Calculated properties

PBEsol predicts that tetragonal CuInO2 (copper indium oxide) (P4mm, No. 99) (at 3 GPa) has an a-axis length of 3.913 Å, a lattice parameter c of 3.016 Å, a calculated density of 7.565 g cm⁻³, a mean nearest-neighbour (NN) spacing of 2.056 Å, a shortest Cu nearest-neighbour distance of 1.962 Å and a maximum distance from Cu to its first-shell neighbors of 1.962 Å.
PBE gives rhombohedral CrFe3O6 (R3, No. 146) a directional harmonic mean hole mass ⟨1/mh*⟩⁻¹ of 2.367 m₀ and a largest single-site spin moment (m_max) of 3.460 μB.
optB88-vdW predicts that hexagonal Ti4InAlO2 (P-6m2, No. 187) (biaxially strained by +0.8% in the (10-10) plane) has an average DOS within approximately ±0.2 eV of the Fermi level of 0.685 states/eV per atom.
PBE gives Ba2RuNbO6 (P4/mmm) a calculated density of 6.836 g cm⁻³, a mean nearest-neighbour (NN) spacing of 2.180 Å, an a-axis length of 4.110 Å, a lattice parameter c of 8.118 Å and a mean Ba-site bond distance (CN = 12) of 2.897 Å.
r2SCAN predicts that hexagonal ordered Sn0.5Si0.5O2 (P-6m2, No. 187) (remark: doubtful: it includes the strain energy of another functional's geometry) has a formation energy of -2.2 eV/atom.
PBEsol predicts that tetragonal LaPd2P2 (I4/mmm, No. 139) (biaxially strained by +1.2% in the (001) plane) has a calculated energy gap of 0.0 eV.
PW91 gives a free-standing 2D crystal of ScAsSe2Te (same cell size and shape as ScSbSe2Te) (remark: doubtful) a VBM depth below vacuum of 5.1 eV.
PBE+SOC gives trigonal Ge6O (P-31m, No. 162) a calculated energy gap of 0.0 eV.